DFT results

With LAK on r2SCAN geometries, we obtain for a Zn atom (bonded to 4 O at 1.92 to 2.01 Å) in non-crystalline Ga-Zn oxide of metal composition Ga:Zn = 2:1 (defect-free quenched configuration #8) (remark: such values missed their lab check; a learned potential made the glass) a ⁶⁷Zn quadrupole coupling C_Q (eQV_zz/h) of 20.7 MHz.
With PBEsol on r2SCAN geometries, we obtain for Nb solute in hafnium diboride [P6/mmm, No. 191] (element-rich limits at μi = μi(pure element) or where a vacancy formation energy reaches zero, other compounds neglected) (remark: not checked against measurements; may not be converged with the cell's size; this route is in doubt) a Hf-rich equilibrium activation enthalpy of interstitial diffusion, with its most stable site as the zero of energy of 15.11 eV and a B-rich equilibrium activation enthalpy of interstitial diffusion, with its most stable site as the zero of energy of 18.35 eV.
Calculations on a C atom (in a molecule with no bond to the surface; bonded to H and 2 C) of intact adsorbed 2,2,6,6-tetramethyl-3,5-heptanedione (enol) on β-Si3N4(0001) with 6.0 NH2 and 6.0 NH per nm² (coverage 0.67 per nm²) with r2SCAN on r2SCAN+rVV10 geometries yield a ground-state q_Bader(C) of 0.05 e, a Bader charge on C in the core-hole state, including the charge of the hole of -1.28 e and an adsorbate Bader electron gain in the core-hole state (overstates charge transfer) of 0.06.
With HISS, we obtain for the O₂ interstitial in amorphous In-Zn oxide with a cation ratio of In:Zn = 1:2 (remark: a learned potential made the glass; not checked against measurements, and a related check on crystals missed) a site-to-site standard deviation of the 0/-2 thermodynamic transition level (sites beside voids) of 0.26 eV and a site-to-site standard deviation of the 0/-1 thermodynamic transition level (sites beside voids) of 0.52 eV.
Calculations on an O atom (bonded to 4 Zn at 1.86 to 2.06 Å) in amorphous Ga-Zn oxide (Ga:Zn = 1:5) (defect-free, quenched sample 4) with LAK on r2SCAN geometries (remark: such values missed their lab check; a learned potential made the glass) yield a C_Q (e²qQ/h) of ¹⁷O of 1.99 MHz.
With PBEsol on HSE06 geometries, we obtain for an In–Fe defect pair (In_Ga–Fe_Ga) in wurtzite gallium nitride [P6₃mc, No. 186] (charge +1, spin 2, about Cs symmetry, nucleus: Ga with 4 N at 1.94 to 1.98 Å, 3.17 Å from the atom with the most spin, mean of 2 alike) a ⁶⁹Ga nuclear quadrupole coupling eQV_zz/h of 11.5 MHz and a N↑ − N↓ in the atom's Voronoi cell of 0.012 electrons.
With HSE06 on r2SCAN geometries, we obtain for the nearest metal to an H on metal at an O vacancy holding two H (charge 0) in a-InGaZnO (In:Ga:Zn = 3:1:2) (remark: such values missed their lab check; a learned potential made the glass; some sites include a lasting rearrangement of the glass) a ⁶⁷Zn nuclear quadrupole coupling constant C_Q (mean absolute value, 5 sites with Zn in that position) of 23.2 MHz, a min abs(C_Q) of ⁶⁷Zn over 5 sites where the atom is Zn of 11.0 MHz, a greatest magnitude of C_Q = e²qQ/h for ⁶⁷Zn among 5 sites where the species is Zn of 36.4 MHz and a 1σ variation over 5 Zn sites in the unsigned ⁶⁷Zn NMR quadrupolar coupling C_Q of 9.7 MHz.
Calculations on interfacial Ta in the Rh(111)/Si₃N₄(0001) coincidence interface (beta polymorph of Si₃N₄) (solute coverage 1 atom per 1.56 nm², 25:3 coincidence cell, 30° rotation, Si₃N₄ strained 2% and 2%) with DFT-PBEsol (remark: the same calculation in r2SCAN missed its lab check; an idealized interface, with no sites tried inside the Si3N4; the fracture surfaces are metastable) yield a Rice-Wang change in work of separation per solute atom, solute on the Rh fracture surface (negative if embrittling) of 0.12 eV.
With BEEF-vdW + harmonic transition-state theory on rescaled rev-vdW-DF2 geometries and vibrations, we obtain for B diffusing outward at the Mo(111) surface (B_sub → B_ads at 1.9 atoms nm⁻², minimum-energy sites, subsurface site taken within the first 2.15 Å) (remark: not checked against measurements; a host atom moved far off its site; a whole plane shifted sideways, so it may depend on the slab's size) a decadic logarithm of the 200 °C rate coefficient in s⁻¹ of -2.8, a decadic logarithm of the 300 °C rate coefficient in s⁻¹ of -0.2 and a decadic logarithm of the 400 °C rate coefficient in s⁻¹ of 1.7.
With rev-vdW-DF2//r2SCAN+rVV10, we obtain for the reaction Mg(C5H5)2(g) → MgC5H5* + C5H5* (dissociative adsorption; MgC5H5 goes to the N atom and C5H5 to the Al atom) at two top atoms that face each other across a trough (bare Al and bare N) on bare AlN(112̄0) (surface cell area 1.07 nm²) (remark: not checked against measurements; crowded by its periodic images) an E_ads of the unreacted molecule (negative = bound) of -1.81 eV.
With DFT (r2SCAN), we obtain for a Zn atom (with a share of the trapped electrons; neighbours O at 1.92, 1.95 and 2.29 Å; nearest metal Zn at 2.43 Å; 2.55 Å from the defect) at interstitial H (charge -1; as a hydroxyl; nearest metals Zn at 2.4 Å, Zn at 2.4 Å, Zn at 2.5 Å, Zn at 2.6 Å and Zn at 2.6 Å) in non-crystalline In-Zn oxide of metal composition In:Zn = 1:5 (remark: a learned potential made the glass; it may ionize in a larger cell; metals trap two of the electrons, and in HSE06 such forms are almost never as stable as charge +1; includes a lasting rearrangement of the glass) a ns(defect) − ns(no defect) within the same atom's sphere of 0.10.
Calculations on GaP (F-43m) with a substitutional cadmium concentration of 1.5×10²¹ cm⁻³ (6.25% of the gallium sublattice) (neutral dopants in a periodic supercell, undoped r2SCAN lattice parameters) with DFT (r2SCAN) (remark: not checked against measurements) yield an average relative change in lattice parameter for an unconstrained cell of 0.432 %, a linear lattice dilation per unit dopant density of 2.80 Å³ and a theoretical strain-induced band-gap shift (dopant lattice strain only) of 0.022 eV.
Calculations on the gas-phase proton-transfer reaction Zn(C₂H₅)₂ + H₂O₂ → Zn(C₂H₅)(OOH) + C₂H₆ with transition-state theory with Eckart tunneling on PBE0-D3(BJ)//ωB97X-D3(BJ) (remark: the same calculation in ωB97M-V missed its lab check on rates) yield a log₁₀ of the rate coefficient in cm³ molecule⁻¹ s⁻¹ at 100 °C in the high-pressure limit of -21.2, a log₁₀ of the rate coefficient in cm³ molecule⁻¹ s⁻¹ at 200 °C in the high-pressure limit of -19.8, a log₁₀ of the rate coefficient in cm³ molecule⁻¹ s⁻¹ at 300 °C in the high-pressure limit of -18.9 and a log₁₀ of the rate coefficient in cm³ molecule⁻¹ s⁻¹ at 400 °C in the high-pressure limit of -18.2.
Calculations on C diffusion in Cu (bulk) with RPBE (remark: the same calculation in r2SCAN missed its lab check) yield an activation energy for interstitial C migration of 1.06 eV.
Calculations on the etch step CH3Cl(g) → CH3 (on 1 O) + Cl (on 1 Al) (CH3Cl breaking its C-Cl bond) on bare α-Al2O3(1-102) (1.22 nm² cell) with RPBE//r2SCAN+rVV10 (remark: not checked against measurements) yield an adsorption energy ΔE_ads of the unreacted species (more negative = more strongly bound) of -0.02 eV and a relative energy of the product (separated reactants = 0) of -0.35 eV.
With HSE06 ΔSCF, we obtain for a Hf atom (bonded to 6 O at 2.00 to 2.20 Å; 2.5 Å from the defect's centre; 4.9 Å into the amorphous HfO2 from the interface) at an O vacancy (charge +2; 3.3 Å into the amorphous HfO2 from the interface) in a stack of a-HfO₂-coated a-InGaZnO₄ (remark: atoms' shifts narrowly missed their lab check; one small model of the interface; the frozen core made Hf's shifts 21% too large in test molecules) a Hf 4f binding energy shift with respect to the same atom without the defect of 0.37 eV.
Calculations on a Li–Al defect pair (Liᵢ–Al_Si) in alpha-quartz silica (charge -1, spin 1/2, about C1 symmetry, nucleus: O with 2 Si at 1.60 to 1.63 Å, 3.34 Å from the atom with the most spin) with r2SCAN on HSE06 geometries (remark: this charge is never the stable one; in a test radical the isotropic part was over 25% off the all-electron value) yield a ¹⁷O Fermi contact term of -105 MHz and an A_dip(¹⁷O) (A∥ = A_iso + 2A_dip) of -4.88 MHz.
With transition-state theory on r2SCAN+rVV10 with RPBE's prefactor, we obtain for an isolated Zn adatom on Ni(100) (remark: this method missed its lab check on barriers) a hopping rate per path in the easiest direction at 25 °C of 8900 s⁻¹, a hopping rate per path in the easiest direction at 100 °C of 480000 s⁻¹, a hopping rate per path in the easiest direction at 250 °C of 4.5e+07 s⁻¹ and a hopping rate per path in the easiest direction at 400 °C of 5.5e+08 s⁻¹.
With DFT (r2SCAN), we obtain for a Ga atom (with a share of the trapped electrons; neighbours O at 1.90, 1.94 and 1.99 Å; nearest metal Zn at 2.68 Å; 1.66 Å from the defect) at an O vacancy holding one H (charge -1; as H on metal; the missing O was bonded to 1 In, 1 Ga and 2 Zn; nearest metals Zn at 1.6 Å, Ga at 1.7 Å, Zn at 2.0 Å, In at 2.6 Å and Zn at 3.2 Å) in amorphous In-Ga-Zn oxide (In:Ga:Zn = 4:2:3) (remark: such values missed their lab check; a learned potential made the glass; it may ionize in a larger cell; metals trap two of the electrons, and in HSE06 such forms are almost never as stable as charge +1) a ⁷¹Ga QCC (C_Q) of -15.3 MHz and an asymmetry parameter η of the electric field gradient tensor of 0.74.
Calculations on a Te–Se defect pair (Te_Si–Se_Si) in c-silicon (charge +1, spin 1/2, about C3v symmetry, nucleus: Te with 3 Si at 2.57 Å, part of the defect, 4.08 Å from the atom with the most spin) with DD-PBE0 on HSE06 geometries (remark: probably depends on the cell's size; sensitive to the k-mesh) yield a N↑ − N↓ in the atom's Voronoi cell of 0.012 electrons.
Calculations on an ordered monolayer of C6H6O (R-OH → RO* + ½ H2, R = phenyl) on clean TiN(100) (grafting density 4.48 molecules/nm², 2 per simulation cell) with optB88-vdW on rev-vdW-DF2 geometries (remark: not checked against measurements; noisy by about 0.05 eV) yield a WF of the uncoated surface of 3.19 eV.
Calculations on W self-diffusion along the Σ3 (112)[1-10] symmetric tilt grain boundary in bcc W with DFT (r2SCAN) (remark: this method missed its lab check) yield an activation energy for diffusion along [11̄0] (including any defect formation energy) of 4.85 eV, an activation energy for diffusion along [111̄] (including any defect formation energy) of 4.60 eV and an activation energy in the easiest direction minus the bulk value of -0.89 eV.
Calculations on Ti-site Tc in tetragonal strontium titanate [I4/mcm, No. 140] (charge 0, spin 3/2, about C1 symmetry, nucleus: Ti with 6 O at 1.88 to 2.05 Å, 3.9 Å from the atom with the most spin, mean of 3 alike) with r2SCAN on HSE06 geometries (remark: hardly checked against measurements for such a metal; some of the distortion may be the host's own; in a test radical the isotropic part was over 25% off the all-electron value) yield a ⁴⁷Ti isotropic hyperfine coupling constant of 0.78 MHz and an axial component of the ⁴⁷Ti hyperfine tensor, (A∥ − a_iso)/2 of -0.10 MHz.
Calculations on aqueous-phase Si–N bond breaking by H₃PO₄ in silicon nitride modeled by the SiF₃-NHSiH₃ cluster (1 extra explicit H2O, 1 M etchant, associative mechanism) with ωB97M-V/SMD//B3LYP-D4 (remark: this method missed its lab check) yield an E_elec(RC) rel. to isolated reactants of -29.3 kJ mol⁻¹, an electronic energy of the Si–O bond-forming first transition state with respect to the separated reactants of -30.8 kJ mol⁻¹, an electronic energy of adduct IM1 with respect to the separated reactants of -51.8 kJ mol⁻¹, a relative electronic energy of TS2 (H transfer, separated reactants as zero) of -37.9 kJ mol⁻¹, an electronic energy of the second intermediate (adduct) relative to the isolated reactants of -77.8 kJ mol⁻¹ and a relative electronic energy of TS3 (Si–O bond forming, separated reactants = 0) of -70.1 kJ mol⁻¹.